DFT results

Within r2SCAN meta-GGA, Sr2FeCuP2 (P-6m2) (remark: not the ground state) is found to have a mass density of 4.634 g/cm^3, an average distance from each atom to its closest neighbor of 2.633 Å, a unit-cell parameter a of 4.088 Å, a lattice parameter c of 8.829 Å and a mean distance between the iron site and the 3 closest atoms of 2.360 Å.
Co7 Cu1 (Fm-3m, cubic) was studied in r2SCAN meta-GGA, where its mass density equals 9.076 g/cm^3, its average distance from each atom to its closest neighbor equals 2.488 Å, its unit-cell parameter a equals 7.037 Å and its mean distance between the cobalt site and the 12 closest atoms equals 2.488 Å.
Pt3 Zr2 (I4/mmm, tetragonal) was studied in r2SCAN meta-GGA, where its mass density equals 14.16 g/cm^3, its average distance from each atom to its closest neighbor equals 2.789 Å, its unit-cell parameter a equals 3.495 Å, its lattice parameter c equals 14.74 Å and its mean distance between the zirconium site and the 12 closest atoms equals 3.004 Å.
Within r2SCAN meta-GGA, Ca3HfCrO7 (I4mm) is found to have a mass density of 5.047 g/cm^3, an average distance from each atom to its closest neighbor of 2.047 Å, a unit-cell parameter a of 3.947 Å, a lattice parameter c of 19.54 Å and a mean distance between the chromium site and the 6 closest atoms of 1.935 Å.